First-principles data

When W4Mo3 [C2/m] is calculated with r2SCAN+D3(BJ)+SOC, the density of states N(E) averaged over approximately EF ± 0.4 eV is 0.478 states/eV per atom.
When Ca3SiN3 [R-3] is calculated with DFT (PBEsol), the Debye temperature (elastic) is 595.2 K.
When the (100) surface of Ca2CuFeO3Se [P4/nmm] (5.7 Å film) is calculated with r2SCAN meta-GGA, the work function Φ is 3.4 eV.
We ran r2SCAN meta-GGA on Co4Cu3Ag3Al4 [P-1] and found that its density of states N(E) averaged over approximately EF ± 0.4 eV is 0.609 states/eV per atom.
When Pb3Sn2S2Se3 [R3m] is calculated with DFT (PBEsol), the computed band-gap energy is 0.0 eV.
When the (010) surface of La2AlSi [Amm2] (4.5 Å film) is calculated with PBEsol+SOC, the computed band-gap energy is 0.0 eV.
When magnesium incorporated on the indium sublattice (site 1 of 2) in CaIn6Sn [P4/mmm] (1 in 24) is calculated with r2SCAN meta-GGA, the energy of substitution is 0.0 eV.
When a two-dimensional crystal of W4MoS6Te4 [Cm] (2 layers) is calculated with HSE06+D3(BJ) (remark: doubtful), the electron affinity χ is 3.3 eV.